Computed values

PBEsol on r²SCAN+rVV10 geometries predicts that hafnium-alloyed rutile TiO2 containing 1 Hf in place of Ti per 8 formula units (film of Cm symmetry, (110) orientation, epitaxially clamped to MoO2, axes of the rutile aristotype, a ≤ b convention) (remark: not checked against measurements; for one orientation of the dopants) has an average titanium Born charge along a of 5.38 e, a bb component of the Born effective charge tensor averaged over Ti sites of 5.38 e, an average Born effective charge of Ti along the c axis of 7.13 e, an average hafnium Born charge along a of 5.54 e, a bb component of the Born effective charge tensor averaged over Hf sites of 5.54 e and an average Born effective charge of Hf along the c axis of 7.12 e.

harmonic transition-state theory on RPBE//rev-vdW-DF2 predicts that the bond scission of adsorbed CH2NH2 that gives CH2* and NH2* on the Si-terminated (111) surface of NiSi2 has a lg(k_fwd/s⁻¹) at 200 °C of 1.8, a lg(k_fwd/s⁻¹) at 300 °C of 3.7, a lg(k_fwd/s⁻¹) at 400 °C of 5.0 and a log10 of the reverse rate constant in s⁻¹ at 300 °C, per site at unit coverages of 1.4.

r2SCAN gives a single Ga impurity atom in a borosilicate glass of composition four B to 15 Si (charge state 0, averaged over the lowest-energy site in each cell) (remark: the glass is a bond-switching model) a Bader charge of Ga of 0.38 e and a net magnetic moment (spin) of 1 μB.

r²SCAN+rVV10 gives wurtzite AlN with 16.7% Y on the cation sublattice, the Y atoms filling neighboring basal planes in turn (fully relaxed Al40Y8N48 supercell, single-domain) (remark: not checked against measurements) a piezoelectric tensor element e33 of 1.32 C/m2, a piezoelectric tensor element e31 of -0.44 C/m2, a piezoelectric tensor element e15 of -0.64 C/m2 and an effective thin-film piezoelectric coefficient e31,f of -0.93 C/m2.

harmonic transition-state theory on optB88-vdW//rev-vdW-DF2 predicts that the surface reaction MoO2_ads → MoO_ads + O_ads on Mo(110) with 10.7 × 10¹⁴ cm⁻² of preadsorbed O (1.12 nm² surface supercell) (remark: the same calculation in rev-vdW-DF2 missed its lab check on clean surfaces' barriers; the layer rearranges into a higher form than its reference, and a lower one may exist; an adsorbed state may be short-lived; the layer has a lower arrangement that the search missed; the barrier may be too high, as the path starts above the reactants' lowest state; the saddle has no imaginary mode on a rigid slab; the barrier may be too low, as DFT didn't follow the whole path) has a log10 of the reverse rate constant in s⁻¹ at 300 °C, per site at unit coverages of 0.0.

PBE0-D3(BJ)//ωB97X-D3(BJ) gives the gas-phase dissociative electron attachment e⁻ + RuI2(CO) → RuI(CO)⁻ + I (remark: not checked against measurements) a thermochemical threshold at 0 K of -0.08 eV.

PBEsol on rescaled r²SCAN geometries predicts that an unsupported 1.31-nm-thick nanosheet with (100) faces, made of cobalt silicide (CoSi) in P213 (24 atomic layers, both surfaces Co/Si-terminated and cleaved 0.87 Å above the next Co/Si layer) (remark: not checked against measurements) has an energy per atom relative to the bulk crystal at 0 K of 0.229 eV/atom and an excess energy normalized by the nominal surface area at 0 K of 2.29 J/m^2.

r2SCAN gives tetragonal (P42/nmc) HfO2 with La on 12.5% of the cation sites and compensating vacancies on 3.12% of the O sites (clamped to the polar phase's (111) plane at 0% biaxial strain, in its own lowest orientation, one quasi-random Hf28La4O62 cell) (remark: not checked against measurements; the tetragonal cell is distorted, and is tetragonal only on average; nearer to cubic than to tetragonal) a one third of the trace of the optical dielectric tensor of 4.65.

PBE0-D3(BJ)//ωB97X-D3(BJ) predicts that the gas-phase dissociative electron attachment e⁻ + GaCl2(NHtBu) → GaCl(NHtBu)⁻ + Cl (remark: not checked against measurements) has a thermochemical threshold at 0 K of 2.06 eV.

r²SCAN + Boltzmann transport with a constant mean free path gives intermetallic LaAuSn in P63mc (r2SCAN-optimized geometry) (remark: not checked against measurements; its Fermi surface is small, so slight doping could change this greatly) a transverse orbital magnetoresistance Δρ/ρ at Bλ = 100 T nm (averaged over three axes) of 2.3 %, a transverse orbital magnetoresistance Δρ/ρ at Bλ = 1000 T nm (averaged over three axes) of 99 %, an orbital Δρ/ρ (B ∥ I, three-axis average, Bℓ = 100 T nm) of 0.39 % and an orbital Δρ/ρ (B ∥ I, three-axis average, Bℓ = 1000 T nm) of 8.7 %.

LC-ωPBE-D3(BJ)/SMD//B3LYP-D4 gives the aqueous Si(OH)3-OSi(OH)3 + HF2⁻ reaction (Si–O cleavage, SiO2 cluster model) (no further explicit waters, etchant at 1 mol/L, associative path) (remark: this method missed its lab check; with so few waters the separated reactants lie too high, so the etchant seems too reactive) an effective activation Gibbs energy at 25 °C (maximum rise above the lowest preceding minimum, reactants included) of 45.7 kJ mol⁻¹ and a log₁₀(k_TST/s⁻¹) per bond (25 °C, [etchant] = 1 M) of 4.8.

r²SCAN+rVV10 predicts that a single Ru atom adsorbed on the W(110) surface at a biaxial tensile strain of 1.5% has a dTS(ad–W), shortest, lowest-barrier hop of 2.34 angstrom, a saddle-point height over the outermost atom of the clean surface, lowest-energy hopping path of 1.83 angstrom, a Bader charge at the saddle point of the lowest-barrier hop of -0.57 e and an abs(ms) of the adatom from Hirshfeld partitioning, saddle point of the lowest-barrier hop of 0.00 μB.

scalar-relativistic r²SCAN gives an isolated system of one neutral chlorine atom and one neutral calcium atom (for the lowest state found, signed by the polarity of the calcium end) a dipole moment with the atoms 1 Å apart of 1.00 D, a dipole moment with the atoms 1.1 Å apart of 0.88 D, a dipole moment with the atoms 1.2 Å apart of -0.90 D, a dipole moment with the atoms 1.3 Å apart of -0.16 D, a dipole moment with the atoms 1.4 Å apart of 1.08 D and a dipole moment with the atoms 1.5 Å apart of 1.45 D.

PBE0-D3(BJ) on r²SCAN+rVV10 geometries gives the reaction Hf-N + HF → Hf-F + H-N of one molecule with one Hf-N bond in a-Hf2Si2O5N2 (at one 2.33 Å bond picked for a low transition state, with the attacked Hf bonded to 3 N and 2 O, and the leaving N to 2 Si and 2 Hf at angles of 85°, 87° and 141° to the bond) (remark: a learned potential made the glass; the molecule falls apart with no barrier; the attacked bond doesn't fully break) a calculated HOMO–LUMO gap of the product cell at Γ of 4.78 eV.

r²SCAN+rVV10 predicts that a 4-atom Bi cluster on Ru(0001) (lowest flat-lying form) has a shortest Bi-Bi distance in the cluster of 3.39 angstrom, a shortest distance to a surface Ru atom of 2.68 angstrom, a Bader charge transfer from the cluster to the support (positive when the cluster loses electrons) of 0.75 e, a μ_spin(cluster), Hirshfeld of 0.0 μB and an adhesion energy from a single-point free-cluster reference at the supported geometry (positive if bound) of 14.04 eV.

r2SCAN predicts that the 13 non-hydroxyl O atoms (those within 4 Å of the defect) at interstitial H (charge -1; as a hydroxyl; nearest metals Ga at 2.4 Å, Zn at 2.6 Å, In at 2.7 Å, In at 2.7 Å and Zn at 3.0 Å) in amorphous In-Ga-Zn oxide (In:Ga:Zn = 1:3:6) (remark: not checked against measurements; a learned potential made the glass; metals trap two of the electrons, and in HSE06 such forms are almost never as stable as charge +1; without the cell's charged background, about 0.2 eV higher per unit of positive charge) has a mean initial-state chemical shift in O 1s binding energy with respect to the same sites in the defect-free host of 0.00 eV.

r²SCAN-D4//ωB97X-D3(BJ) gives the polar dissociation of an isolated HfCl3 molecule to HfCl2⁺ and Cl⁻ by electron impact (remark: not checked against measurements) a thermochemical threshold at 0 K of 9.19 eV.

transition-state theory on r²SCAN+rVV10 predicts that MoCl5 adsorbed on a full inhibitor layer of pinacolborane (bound by HBpin + H* → BC6H12O2* + H2; 1.7 per nm²) on amorphous Si3N4, surface groups: 4.3 NH2/nm² + 4.3 NH/nm² (1.16 nm² surface unit cell) (remark: not checked against measurements; one patch of a glass that a learned potential made; the slab has a lower form; with estimated vibrations) has an Arrhenius parameter Ea of molecular desorption at 400 °C of 0.78 eV, a log₁₀ of the Arrhenius prefactor for desorption of the intact molecule, in s⁻¹, at 400 °C of 16.5, a decadic logarithm of the molecular desorption rate constant in s⁻¹ at 250 °C of 9.0, a decadic logarithm of the molecular desorption rate constant in s⁻¹ at 400 °C of 10.7 and a decadic logarithm of the molecular desorption rate constant in s⁻¹ at 550 °C of 11.8.

RPBE on r²SCAN+rVV10 geometries gives one Pt atom on free-standing monolayer h-BN with a 21.8° tilt boundary of pentagons and heptagons, with N-N bonds (remark: not checked against measurements) a top-to-bottom penetration barrier (Eb) from the as-landed adsorbed state of 2.34 eV and an activation energy for passing through the sheet from below, starting from the landing site of 2.34 eV.

rev-vdW-DF2//r²SCAN+rVV10 predicts that the reaction ZrCl4 → ZrCl3* + Cl* at a full inhibitor layer of butanethiol (bound by BuSH → C4H9S* + ½ H2; 5.6 per nm²), less one molecule per cell, on pristine (100) surface of TiN (1.78 nm² surface unit cell) (remark: not checked against measurements; other bonds change too; the inhibitors move aside, over an unknown barrier; the reference layer relaxed to a lower form) has a reaction energy with the products still adsorbed, referenced to the separated reactants of -0.33 eV.

r2SCAN predicts that an unsupported 3.02-nm-thick nanosheet with (0001) faces, made of molybdenum phosphide (MoP) in P-6m2 (19 atomic planes, both outermost planes P, [11-20] transport at 300 K) (remark: not checked against measurements) has a Sharvin conductance per unit width of 20.3 G₀/nm, a specific ballistic conductance Gb/A of 0.521 ×10¹⁵ S/m², a conductance per unit cross section relative to bulk in the ballistic limit of 0.869 and a ratio of electrical conductivity to that of the bulk for a common constant relaxation time of 0.666.

r²SCAN-D4//ωB97X-D3(BJ) predicts that the gas-phase dissociation Si(NH2)(OMe) → Si(OMe) + NH2 (remark: not checked against measurements) has a bond dissociation energy at 0 K of 4.26 eV.

HSE06 on r²SCAN geometries gives an O atom (bonded to 2 In and 1 Ga; to 3 In and 1 Ga without the defect; 2.51 Å from the defect) at an O vacancy holding two H (charge +2; as one H on metal and a hydroxyl; the missing O was bonded to 2 In and 1 Ga; nearest metals Ga at 1.7 Å, In at 2.0 Å, In at 2.3 Å, In at 3.6 Å and Zn at 4.6 Å) in amorphous InGaZnO4 of low density (4.75 g/cm³) (remark: such values missed their lab check; a learned potential made the glass) an electric quadrupole coupling constant C_Q of the O-17 nucleus of 5.86 MHz.

r2SCAN predicts that the vacancy-H pair (V_N–H_i) in aluminum nitride (AlN) (charge 0, Cs symmetry, local vibrational mode: the highest of 3, an asymmetric Al-H-Al stretch) has a mode kinetic energy fraction on the defect H of 0.98 and an angle between the c axis and the displacement of the defect H atom of 90 degrees.